DFT results

## atomic H adsorbed on Si-terminated tetragonal MoSi2(112) precovered with 1.6 N(CH3)2 per nm², A = 1.24 nm²
r²SCAN+rVV10//rev-vdW-DF2 results
remark: the same calculation in rev-vdW-DF2 missed its lab check on clean surfaces
formation energy referenced to gas-phase H2: -0.50 eV
ΔΔE_ads vs. clean surface (positive = weaker binding): 0.13 eV

## cyclic adsorbate cyclo[C(CC)CHCH(O)CHCH] on a Ru(10-11) slab
RPBE//rev-vdW-DF2 results
remark: the same calculation in rev-vdW-DF2 missed its lab check
formation energy referenced to gas-phase CH4, H2O and H2: 9.56 eV

## interstitial hydrogen near the SiO2/Si(110) heterointerface, 2.2 Å into the Si from interface 1, bonded to 2 Si at charge +1, bonded to 1 Si at charge -1, Fermi level at the VBM of Si, against H2 molecules
HISS results
remark: one site in one model; not checked against measurements
ΔEf, charge state +1: 0.28 eV
ΔEf, charge state 0: 1.77 eV
ΔEf, charge state -1: 2.70 eV

## CoI on Co(0001)
rev-vdW-DF2 results
remark: this method missed its lab check
formation energy relative to Co(s), HI(g) and H2(g): -0.98 eV

## TiN(100) slab, N/Ti-terminated, with adsorbed atomic C
RPBE//rev-vdW-DF2 results
remark: the same calculation in rev-vdW-DF2 missed its lab check
formation energy relative to CH4(g) and H2(g): 3.57 eV

## Ni(iPr-amd) adsorbed on Ni-terminated δ-Ni2Si(100) (axes b < a < c), iPr-amd: N,N'-diisopropylacetamidinate
RPBE//rev-vdW-DF2 results
remark: the same calculation in rev-vdW-DF2 missed its lab check
formation energy ΔEf with respect to solid nickel and gaseous CH4, NH3 and H2: 8.54 eV

## CHCHC on N/Rh(111) at an N precoverage of 4.0 atoms/nm², A = 1.01 nm²
optB88-vdW//rev-vdW-DF2 results
remark: the same calculation in rev-vdW-DF2 missed its lab check on clean surfaces
formation energy relative to CH4(g) and H2(g): 3.59 eV
ΔΔE_ads vs. clean surface (positive = weaker binding): 0.37 eV

## hydrogen interstitial (H_i) in a-In-Ga-Zn-O with In:Ga:Zn = 2:1:1, mean over 4 sites with 1 In + 1 Ga + 1 Zn around the hydroxyl's O, Fermi level at the conduction band minimum, against ½H2
HSE06 results
remark: a learned potential made the glass; not checked against measurements
ΔEf (charge +1): -0.92 eV

## BBB* on Co/Si-terminated CoSi(100)
optB88-vdW//rev-vdW-DF2 results
remark: the same calculation in rev-vdW-DF2 missed its lab check; the surface itself rearranges; an adsorbed atom has sunk below the surface
formation energy relative to BH3(g) and H2(g): -1.47 eV

## a Se vacancy near the interface of h-BN on monolayer WSe2, 1.6 Å into the monolayer WSe2 from interface 2, at a site bonded to 3 W, Fermi level at the VBM of monolayer WSe2, against trigonal Se
HSE06+D3(BJ) results
remark: one site in one model; not converged with the cell's size; not checked against measurements
ΔEf, charge state 0: 3.61 eV
ΔEf, charge state -1: 4.87 eV

## nitrogen substituting for oxygen in amorphous indium zinc oxide with In:Zn = 2:1, O site, pre-defect bonds 2.07/2.10 Å to Zn and 2.17/2.32 Å to In, EF = EC, vs. ½N2 and ½O2
r2SCAN results
remark: a learned potential made the glass; not checked against measurements, and a related check on crystals missed; one site in one model
ΔEf (charge +1): 5.13 eV

## Pt(CH3)2Cp adsorbed on Si-terminated PtSi(011) (axes b < a < c)
rev-vdW-DF2 results
remark: this method missed its lab check
formation energy relative to Pt(s), CH4(g) and H2(g): 6.10 eV

## CH3C(CH2)NC on Ni/Si-terminated NiSi(111) with 13.0 preadsorbed Si atoms per nm², A = 1.16 nm²
optB88-vdW//rev-vdW-DF2 results
remark: the same calculation in rev-vdW-DF2 missed its lab check on clean surfaces; the surface itself rearranges
formation energy referenced to gas-phase CH4, NH3 and H2: 4.52 eV
ΔΔE_ads vs. clean surface (positive = weaker binding): 0.53 eV

## an O vacancy in amorphous Ga-Zn oxide (Ga:Zn = 1:1), mean over 3 sites with 2 Ga + 2 Zn around the O site, Fermi level at the conduction band minimum, against ½O2
HSE06 results
remark: a learned potential made the glass; not checked against measurements
ΔEf (charge 0): 4.00 eV

## (O2)_i in a-InZnO (In:Zn = 5:1), avg. of sites next to voids, EC − EF = 0, ref. O2(g)
HISS results
remark: a learned potential made the glass; not checked against measurements, and a related check on crystals missed; without dispersion
ΔEf (charge 0): 1.02 eV
ΔEf (charge -1): 0.08 eV
ΔEf (charge -2): -0.23 eV

## C vacancy near the interface of SiO2 on 4H-SiC(1-100), 5.6 Å into the 4H-SiC from interface 1, at a site bonded to 4 Si, Fermi level at the VBM of 4H-SiC, against graphite
HSE06 results
remark: one site in one model; not checked against measurements
ΔEf, charge state +2: 1.53 eV
ΔEf, charge state +1: 3.01 eV
ΔEf, charge state 0: 4.69 eV
ΔEf, charge state -1: 7.34 eV

## CH2N adsorbed on Mo/N-terminated β-Mo2N(001)
r²SCAN+rVV10//rev-vdW-DF2 results
remark: the same calculation in rev-vdW-DF2 missed its lab check
formation energy referenced to gas-phase CH4, NH3 and H2: 0.51 eV

## CCCC on the Si-terminated (110) surface of Mo3Si
r²SCAN+rVV10//rev-vdW-DF2 results
remark: the same calculation in rev-vdW-DF2 missed its lab check
formation energy relative to CH4(g) and H2(g): 7.74 eV

## nitrogen-on-oxygen substitutional defect in amorphous indium-gallium-zinc oxide (In:Ga:Zn molar ratio of 2:1:3), parent site O, CN = 4: Ga 1.87 Å, Zn 1.97 Å, Zn 2.02 Å, Zn 2.20 Å, Fermi level: CBM, references: ½N2, ½O2
DD-PBE0 results
remark: a learned potential made the glass; not checked against measurements, and a related check on crystals missed; one site in one model
ΔEf (charge +1): 5.94 eV
ΔEf (charge -1): 3.72 eV

## dmap adsorbed on Al/Ni-terminated NiAl(110), dmap: 1-dimethylamino-2-propoxide
rev-vdW-DF2 results
remark: this method missed its lab check
reaction energy of formation from gaseous CH4, H2O, NH3 and H2: 2.96 eV

## Ta(HCl)(NH2)Cl2 adsorbed on N-terminated ε-TaN(10-11)
optB88-vdW//rev-vdW-DF2 results
remark: the same calculation in rev-vdW-DF2 missed its lab check; some starts fell apart, so it may be short-lived
formation energy ΔEf with respect to solid tantalum and gaseous HCl, NH3 and H2: -5.76 eV

## cyclic adsorbate cyclo[CCCHCHCHCH] on an Ir(211) slab
RPBE//rev-vdW-DF2 results
remark: the same calculation in rev-vdW-DF2 missed its lab check
formation energy relative to CH4(g) and H2(g): 7.42 eV

## Cl on O's site in amorphous In-Ga-Zn oxide (In:Ga:Zn = 1:1:4), at an O site originally bonded to Zn at 1.91 Å, Zn at 1.92 Å, In at 2.08 Å, Fermi level at the conduction band minimum, against ½Cl2 and ½O2
HSE06 results
remark: a learned potential made the glass; not checked against measurements; one site in one model
ΔEf (charge +1): 0.87 eV

## interstitial H near the interface of amorphous HfO2 on amorphous SiO2, 0.8 Å into the amorphous SiO2 from interface 1, bonded to 1 O at charge +1, bonded to 1 Hf at charge -1, Fermi level at the VBM of amorphous HfO2, against H2 molecules
HSE06 results
remark: one site in one model; includes a wider rearrangement of the stack; not converged with the cell's size; not checked against measurements
ΔEf, charge state -1: 4.33 eV